Calculated properties

compound & space group & method & result \\
\hline
Na2BeCl4 & Fddd & DFT-r2SCAN & bulk modulus 23 GPa \\
IrBO$_{3}$ & R$\bar{3}$c & r2SCAN+U & energy of formation -1.7 eV per atom \\
Ca3GeN & Pm-3m & DFT-PBE & bulk modulus 56 GPa \\
K$_{3}$Ag(CN)$_{3}$ & P$\bar{1}$ & DFT-r2SCAN & volume 27 Å³ per atom \\